First-principles data

At the r2SCAN+rVV10 level, the band of the scissor of SiH2 bonded to Cl and Si (one mode per cell) at the reacting site after the step SiH2Cl2(g) → SiH2Cl* + Cl* (at two bonded surface atoms (bare Si and bare Si)) on otherwise H-covered Si(110) (1.3 nm² cell) (remark: not checked against measurements; this method's intensities are noisy on Si and Ge, and weak ones by twofold or more; the product may have lower forms) shows an I$_{IR}$ per cell (E ⊥ surface) of 1.3 km/mol.
According to r2SCAN+rVV10, the band of the Si-O stretch of O bonded to Hf and Si (mixed with the Hf-O stretch of O bonded to Hf and Si; one mode per cell) at the reacting site after the step Hf-O-H* + ZrCl4 → Hf-O-ZrCl3* + HCl (earlier: HfCl4 binds at O-H and loses Cl as HCl, then H2O replaces the grafted group's Cl with OH, releasing HCl (three times)) on hydroxylated α-cristobalite SiO$_{2}$(101) (single silanols, 4.9 OH/nm²) (cell covering 1.6 square nanometres) (remark: not checked against measurements; the product may have lower forms) has an I$_{IR}$ per cell (E ⊥ surface) of 260 km/mol.
According to PBEsol, the band of the C-C stretch of CH bonded to two C and Hf (mixed with the skeletal bend at Hf bonded to five C and three N; the lower in wavenumber of 2 such; one mode per cell) at the reacting site after the step N-H* + HfCp(NMe2)3 → N-Hf(C5H5)(NMe2)2* + HNMe2 on β-Si$_{3}$N$_{4}$(0001) functionalized with NH$_{2}$ at 6.0/nm² and NH at 6.0/nm² (cell covering 1.5 square nanometres) (remark: not checked against measurements; the product may have lower forms; rough, from few k-points) has a total in-plane IR intensity per cell (both components added) of 0.0 km/mol.